Computed values

Crystal, Method, Remark, Reaction energy for separately adsorbed reactants and products [eV]
Ru(C2H5)(ads) → Ru(CH3CH)(ads) + H(ads) on the Ru(10-15) surface, RPBE//rev-vdW-DF2, this method puts whole depositions too far uphill, -0.33
reaction Mo(CH2CHCH2)Cp(CO)* → Mo(CH2CHCH2)(Cp)* + CO* on Mo(321), rev-vdW-DF2, this method puts whole depositions too far uphill, -0.16